First-principles data

| formula | space group | system | theory | remark | result |
|---|---|---|---|---|---|
| 3C-carborundum | - | C<sub>i</sub>, net spin 0 μB at charge +2 and 1 μB at charge +1 | r²SCAN + one-dimensional multiphonon theory with HSE06 coupling | the carrier changes its orbital on the way; from an extrapolated curve; other routes probably dominate; such values missed their lab check badly, and real capture can be far faster | σ<sub>n</sub> (direct multiphonon, 300 K, q = +2) 8.9e-19 cm² |
| quartz (silicon(IV) oxide) | P3<sub>2</sub>21 | (P<sub>Si</sub>–P<sub>Si</sub>) defect complex, net spin 1 μB at charge -1 and 0 μB at charge -2, in a metastable form at charge -2 | DD-r²SCAN + one-dimensional multiphonon theory with HSE06 coupling | one charge is never the lowest (negative U); it has rearranged away from the named sites; one vibration describes it poorly; the repulsion is overstated; depends on where the coupling is taken; such values missed their lab check badly, and real capture can be far faster | σ<sub>n</sub> (direct multiphonon, 300 K, q = -1) 1.4e-22 cm² |
| beta-gallium sesquioxide | C2/m | (C<sub>O</sub>–V<sub>O</sub>) defect complex, on the O site with 3 Ga neighbours at a mean 1.91 Å and the O site with 4 Ga neighbours at a mean 2.01 Å, net spin 0 μB at charge +2 and 1 μB at charge +1, in a metastable form at charge +2 | r²SCAN + one-dimensional multiphonon theory with HSE06 coupling | one charge is never the lowest (negative U); other routes probably dominate; depends on where the coupling is taken; such values missed their lab check badly, and real capture can be far faster | σ<sub>n</sub> (direct multiphonon, 300 K, q = +2) 5.5e-21 cm² |
| diamond cubic elemental silicon | Fd-3m | (Ge<sub>Si</sub>–Si<sub>i</sub>) defect complex, net spin 1 μB at charge +1 and 0 μB at charge 0, in a metastable form at charge 0 | DD-r²SCAN + one-dimensional multiphonon theory with HSE06 coupling | one charge is never the lowest (negative U); it has rearranged away from the named sites; one vibration describes it poorly; from an extrapolated curve; such values missed their lab check badly, and real capture can be far faster | direct non-radiative multiphonon capture cross-section for holes at 300 K, defect initially in charge state 0 3.4e-15 cm² |
| wurtzite gallium mononitride | P6<sub>3</sub>mc | (Mg<sub>Ga</sub>–V<sub>Ga</sub>) defect complex, net spin 2 μB at charge -2 and 1 μB at charge -3 | HISS + one-dimensional multiphonon theory with HSE06 coupling | the pair isn't bound at some charges; such values missed their lab check badly, and real capture can be far faster | σ<sub>n</sub> (direct multiphonon, 300 K, q = -2) 1.1e-21 cm² |
| bixbyite diindium trioxide | Ia-3 | (Zn<sub>In</sub>–V<sub>In</sub>) defect complex, on the In site with 6 O neighbours at a mean 2.18 Å and the In site with 6 O neighbours at a mean 2.19 Å, net spin 3 μB at charge +1 and 2 μB at charge 0 | HISS + one-dimensional multiphonon theory with HSE06 coupling | the same atoms are lower as another defect; the spin is unsure; other routes probably dominate; depends on where the coupling is taken; such values missed their lab check badly, and real capture can be far faster | σ<sub>n</sub> (direct multiphonon, 300 K, q = +1) 9.4e-17 cm² |
| α-aluminum(III) oxide | R-3c | Mo<sub>Al</sub>, net spin 2 μB at charge -1 and 1 μB at charge -2 | HSE06 + one-dimensional multiphonon theory | such values missed their lab check badly, and real capture can be far faster | σ<sub>n</sub> (direct multiphonon, 300 K, q = -1) 5.5e-21 cm²; σ<sub>n</sub> (direct multiphonon, 150 K, q = -1) 5.6e-22 cm²; σ<sub>n</sub> (direct multiphonon, 450 K, q = -1) 2.3e-20 cm²; C<sub>n</sub> (300 K, direct multiphonon capture, defect charge q = -1 before capture) 1e-13 cm³/s; local Arrhenius activation energy of the electron-capture cross-section σ<sub>n</sub> at about 300 K, trap charge -1 before capture 0.09 eV |
| zinc blende cadmium(II) telluride | - | V<sub>Cd</sub>, net spin 1 μB at charge -1 and 0 μB at charge -2 | HISS + one-dimensional multiphonon theory with HSE06 coupling | one charge is never the lowest (negative U); from an extrapolated curve; near or past the s-wave limit, so it only shows fast capture; such values missed their lab check badly, and real capture can be far faster | direct non-radiative multiphonon capture cross-section for holes at 300 K, defect initially in charge state -2 3.9e-14 cm² |